BaCaMg4P4 (space group P2/m), +2% biaxial strain in the (100) plane by PBE+D3 => hole mass (harmonic mean over directions) 0.313 m_e
CaSrTi2O6 (space group P4/mmm), at 3 GPa by PBEsol (remark: doubtful) => hole mass (harmonic mean over directions) 1.095 m_e
ordered Sn0.5Si0.5O2 (space group C2), +1.2% biaxial strain in the (010) plane by PBE (remark: doubtful) => hole mass (harmonic mean over directions) 1.960 m_e
NaCuO (space group I4/mmm) by LDA => hole mass (harmonic mean over directions) 3.044 m_e
B6Sb (space group R-3m) by GLLB-SC => hole mass (harmonic mean over directions) 0.509 m_e
GaAl2BN4 (space group Aem2) by PBE (remark: doubtful) => hole mass (harmonic mean over directions) 0.689 m_e
Mg2TiSiO6 (space group R3), -2% uniaxial strain along [1-100] by PBE => hole mass (harmonic mean over directions) 1.666 m_e, energy relative to the unstrained cell 3.640 meV/atom, uniaxial stress, positive in tension -5.795 GPa
Ba3ZrTi2O9 (space group Pmm2) by PBE (remark: doubtful) => hole mass (harmonic mean over directions) 1.250 m_e
SrCaPbTiO6 (space group I-4), -2.25% biaxial strain in the (001) plane by PBEsol (remark: doubtful) => hole mass (harmonic mean over directions) 3.406 m_e
NaAg3I4 (space group P-43m) by r2SCAN => hole mass (harmonic mean over directions) 0.611 m_e
KScSiO4 (space group P63), on the lattice of KAlSiO4 by r2SCAN => hole mass (harmonic mean over directions) 2.936 m_e
InF3 (space group Pm-3m), -1.2% biaxial strain in the (001) plane by PBEsol (remark: doubtful) => hole mass (harmonic mean over directions) 1.359 m_e
Li2TaNbO6 (space group R3), +1.6% uniaxial strain along [0001], other dimensions held by PBE => hole mass (harmonic mean over directions) 1.862 m_e, energy relative to the unstrained cell 1.722 meV/atom, uniaxial stress, positive in tension 3.629 GPa
ScAsSe2Te (space group R3m) by optB88-vdW => hole mass (harmonic mean over directions) 0.835 m_e
MgGeO3 (space group C2/c) by PBE (remark: doubtful) => hole mass (harmonic mean over directions) 4.342 m_e
ilmenite KSbO3 by LAK (remark: doubtful) => hole mass (harmonic mean over directions) 4.048 m_e